DFT results

According to r²SCAN, a Si vacancy with added 4 H near the interface of SiO2 on the polar faces of 4H-SiC (0.7 Å into the 4H-SiC from its (0001) silicon-face interface with SiO<sub>2</sub> (interface 1)) (remark: one site in one model; a metastable level in HSE06; a broken-symmetry spin state; its depth differs with its charge; the same calculation in HSE06 missed its lab check) has a Fermi level above the 4H-SiC VBM at which charge states +2 and +1 have equal formation energy of 0.51 eV.